According to r2SCAN, KAu3In4 (C2/m) has an E_form of -0.33 eV per atom. At the r2SCAN level, Al7BN8 (Cm) shows an E_form of -1.46 eV per atom. At the r2SCAN level, Ti7Al6 (I4/mmm) shows an E_form of -0.41 eV per atom. According to r2SCAN+rVV10, MgGa2SiN4 (Pmn21) has an E_form of -1.05 eV per atom.